{"formula": "lithium copper tungsten oxide (Li3Cu2W4O16)", "sg": "P1, #1", "xc": "r2SCAN meta-GGA", "E_f [eV per atom]": -2.0}
{"formula": "Ba6RhAu2In intermetallic", "sg": "R3, #146", "xc": "r2SCAN meta-GGA", "E_f [eV per atom]": -0.5}